Computed values

| Formula | Symmetry | Case | Functional | Remark | ΔE_f [eV] |
|---|---|---|---|---|---|
| PbSnSeTe | R3m | neutral Pb vacancy, 28-atom cell, from the pure elements | PET-OMAD-S (machine-learned potential) | - | 1.1 |
| Pb3ZrTi2O9 | Pm, no. 6 | neutral Zr-on-Ti antisite (Zr_Ti) (5-fold site), 30-atom cell, μ_i = μ_i(pure element) | PET-OMAD-S+D3(BJ) (machine-learned potential) | - | -0.6 |
| boron nitride | Fmm2, no. 42 | neutral N-site vacancy (V_N), B-rich limit, 24-atom supercell | r2SCAN+rVV10 | doubtful: it includes the strain energy of another functional's geometry | 5.5 |
| NbW2MoSe8 | Pmm2, no. 25 | neutral Mo-on-Se antisite (Mo_Se) (next to 1 Nb and 2 W), 24-atom cell, μ_i = μ_i(pure element) | rev-vdW-DF2 | - | 3.7 |